- sublimation Ga2(tBu-dad)2H2(s) → Ga2(tBu-dad)2H2(g), molecular solid with P21/c symmetry, 2-formula-unit primitive cell, idealized ordered version of a disordered crystal: PBE0-D4//rev-vdW-DF2 (remark: the same calculation in rev-vdW-DF2 missed its lab check on differences between like compounds) ΔE$_{sub}$ (static, no vibrations) 115.7 kJ mol⁻¹, approximate solid-to-gas enthalpy change at 298 K (static energy change − 2RT) 110.8 kJ mol⁻¹, change in D4 dispersion energy on sublimation (static, gas minus crystal) 135.6 kJ mol⁻¹
- solid Hf(C9H13)(C5H5)Cl2 (C9H13 has SMILES CCCCc1ccc[cH-]1), molecular crystal, space group Pna21, 4 formula units per primitive cell, hypothetical packing copied from the Zr analogue: r²SCAN-D4//rev-vdW-DF2 (remark: the same calculation in rev-vdW-DF2 missed its lab check on differences between like compounds) ΔE$_{sub}$ (static, no vibrations) 111.1 kJ mol⁻¹, approximate solid-to-gas enthalpy change at 298 K (static energy change − 2RT) 106.1 kJ mol⁻¹, change in D4 dispersion energy on sublimation (static, gas minus crystal) 63.2 kJ mol⁻¹